Formula & Symmetry & System & Theory & Remark & Result & measured \\
\hline
monoclinic AgCuSe$_{3}$Sn & Cm & (010) facet, film 6.2 angstroms in thickness & DFT-PBEsol & - & average distance from each atom to its closest neighbor 2.431 Å; slab thickness between the outermost nuclei 4.795 Å; shortest nearest-neighbor distance 2.328 Å & - \\
orthorhombic O$_{5}$Ta$_{2}$ & Pmmn & (010) facet, film 19.5 angstroms in thickness & DFT-PBEsol & - & electron affinity χ 4.75 eV & O5Ta2 (phase not stated): electron affinity = 3.3 eV \\
orthorhombic O$_{6}$Pb$_{2}$ScTa & Pmm2 & Sn incorporated on the Pb sublattice, 1/8 substitution & PET-OMAD-S (machine-learned potential) & - & energy of substitution 0.08 eV & - \\
tetragonal HfTe$_{8}$W & P422 & (100) facet, film 13.0 angstroms in thickness & DFT-PBE & - & work function 4.61 eV & - \\
cubic STe$_{3}$Zn$_{4}$ & P$\bar{4}$3m & neutral native S interstitial, supercell of 32 atoms & DFT-PBE & - & calculated largest eigenvalue gap in the neighborhood of the Fermi level 1.679 eV; calculated E$_{LUMO}$ − E$_{HOMO}$ 1.679 eV & - \\
GeBi2I2 & R-3m & sheet, 1 layer & PBE+D3(BJ) & doubtful & average DOS within approximately ±0.2 eV of the Fermi level 0.031 states/eV per atom & - \\
rocksalt MgO & - & Cu incorporated on the Mg sublattice, 1/16 substitution & DFT-r2SCAN & - & a-axis lattice constant 4.197 Å; mean distance between the dopant and its 6 nearest neighbours 2.125 Å; relative change in mean atomic volume 0.171 % & - \\
orthorhombic Al$_{3}$B$_{2}$P$_{5}$ & Imm2 & (100) facet, film 7.2 angstroms in thickness & HSE06@PBE & - & calculated E$_{gap}$ 1.68 eV & - \\
tetragonal HfO$_{6}$SnSr$_{2}$ & I4/m & - & MACE-MPA-0+D3(BJ) (machine-learned potential) & - & frequency of the lowest Γ-point optical mode (negative values denote imaginary frequencies) -74.26 cm^-1 & - \\
Pb5Se4Te & C2/m & (110) surface, 8.2 Å film & HSE06@PBE & - & calculated minimum direct energy gap 1.361 eV & - \\
tetragonal As$_{2}$BaCoCu & I$\bar{4}$m2 & (100) facet, film 4.1 angstroms in thickness & PET-OMat-S (machine-learned potential) & - & surface formation energy 0.58 J/m² & - \\
orthorhombic Te$_{2}$W & Pmn2$_{1}$ & sheet, layer number N = 1 & PBE+D3(BJ) & - & average distance from each atom to its closest neighbor 2.748 Å; thickness d from the bottommost to the topmost atom 4.197 Å; a-axis lattice constant 3.452 Å; lattice parameter b 6.265 Å & - \\
monoclinic Al$_{3}$B$_{5}$N$_{8}$ & Cm & neutral N-site vacancy (site 7 of 8), 32-atom supercell, referenced to the pure elements & r²SCAN+D4 & doubtful: it includes the strain energy of another functional's geometry & ΔE$_{f}$ 6.81 eV & - \\
trigonal MoS$_{3}$SeTa & P3m1 & neutral Se-on-Mo antisite defect, 24-atom supercell, referenced to the pure elements & rev-vdW-DF2 & - & ΔE$_{f}$ 5.43 eV & - \\
trigonal Si$_{5}$Sn$_{3}$ & P3m1 & Mg incorporated on the Si sublattice (site 3 of 5), 1/20 substitution & DFT-PBEsol & doubtful: it includes the strain energy of another functional's geometry & energy of substitution 1.07 eV & - \\
monoclinic MnPSe$_{3}$ & C2/m & sheet, layer number N = 1 & rVV10 & not the ground state & average distance from each atom to its closest neighbor 2.340 Å; thickness d from the bottommost to the topmost atom 3.443 Å; a-axis lattice constant 6.422 Å & - \\
hexagonal CrSn$_{2}$ & P6$_{4}$22 & (0001) facet, film 7.4 angstroms in thickness & DFT-PBEsol & - & net spin moment 1.10 Bohr magnetons per atom & - \\
CrGeTe$_{3}$ & - & neutral Te-on-Cr antisite defect in a sheet, 30-atom supercell, referenced to the pure elements & DFT-r2SCAN & - & ΔE$_{f}$ 2.29 eV & - \\
ScSbGe2Se5 & P3m1 & - & DFT (LDA) & - & m$_{e}$* 0.60 m₀ & - \\
rocksalt SeSr & - & - & DFT-HSE06 & - & calculated E$_{gap}$ 3.03 eV & band gap = 3.81 eV (NaCl structure, 2 K, indirect, X-Gamma) \\
cubic Ga$_{3}$In$_{5}$Ir$_{4}$ & P$\bar{4}$3m & neutral interstitial H atom, 48-atom supercell, referenced to the pure elements & PET-OMAD-S (machine-learned potential) & - & ΔE$_{f}$ 0.15 eV & - \\
tetragonal P$_{2}$Zn & - & (001) facet, film 4.6 angstroms in thickness & PW91 & - & ionization energy 5.06 eV & - \\
orthorhombic CrLi$_{4}$MoO$_{8}$ & Amm2 & neutral Li-site vacancy (site 2 of 3), supercell of 28 atoms & PBE+U & - & total magnetic moment per cell 0.965 μ_B; max. atomic spin moment m$_{s}$ 0.183 μ_B & - \\
Sn2Ge5Si & R3m & Bi substituting for Sn (next to 4 Ge), 25% Bi & rev-vdW-DF2 & - & average DOS within approximately ±0.4 eV of the Fermi level 0.230 states/eV per atom & - \\
monoclinic Br$_{2}$Cl$_{4}$Li$_{3}$Na$_{3}$ & C2/m & - & PET-MAD-S 1.6 (machine-learned potential) & doubtful: the cell and its end members may not have kept one structure & enthalpy of mixing ΔH$_{mix}$ from the Immm end members Li$_{3}$Cl$_{2}$Br and Na$_{3}$Cl$_{2}$Br 15.93 meV atom⁻¹ & - \\
AlGaAs2 & P-4m2 & (100) surface, 18.3 Å film & HSE06@PBE & - & calculated minimum direct energy gap 1.807 eV & - \\
trigonal Ge$_{3}$Si & P3m1 & (11$\bar{2}$0) facet, film thickness: 4.0 Å, termination: H & PET-OMat-S (machine-learned potential) & - & surface energy referenced to the bulk and molecular H$_{2}$ 0.197 J/m² & - \\
In3PAs2 & I-4m2 & - & DFT-PBEsol & - & frequency of the lowest Γ-point optical mode (negative values denote imaginary frequencies) 48.58 cm^-1 & - \\
Ta2CSe & Imm2 & (010) surface, 6.4 Å film & DFT-PBEsol & - & calculated E$_{gap}$ 0.00 eV & - \\
HfO$_{2}$S$_{3}$SeZr & - & sheet & DFT-PBE & - & average distance from each atom to its closest neighbor 2.118 Å; thickness d from the bottommost to the topmost atom 6.280 Å; a-axis lattice constant 3.529 Å; lattice parameter b 5.035 Å; average S nearest-neighbor distance 2.326 Å; average O nearest-neighbor distance 1.826 Å & - \\
CoNi2Si6 & Immm & (100) surface, 7.6 Å film & DFT-r2SCAN & - & work function 5.00 eV & - \\
tetragonal Ge$_{2}$HfO$_{8}$Zr & I$\bar{4}$ & neutral O-site vacancy (site 2 of 2), supercell of 24 atoms & rev-vdW-DF2 & - & calculated largest eigenvalue gap in the neighborhood of the Fermi level 2.740 eV; calculated E$_{LUMO}$ − E$_{HOMO}$ 2.740 eV & - \\